{"formula": "tetragonal Nb2Co2SiGe", "sg": "P-4m2", "case": "ε = +2.4% along [001], all other strain components zero", "xc": "WC", "calculated band gap [eV]": 0.9}